DFT results

NaPbF3 (R3c)
functional: HSE06
calculated bandgap: 5.74 eV

Na4In3AlS8 (R-3m, #166)
functional: r2SCAN
per-atom electron population of the occupied In(5s) states: 0.9
VBM-referenced center of mass of the occupied In 5s partial DOS: -5.61 eV
per-atom electron population of the occupied In(5p) states: 1.6
per-atom electron population of the occupied Al(3p) states: 1.6
per-atom electron population of the occupied S(3p) states: 4.9
VBM-referenced center of mass of the occupied S 3p partial DOS: -1.79 eV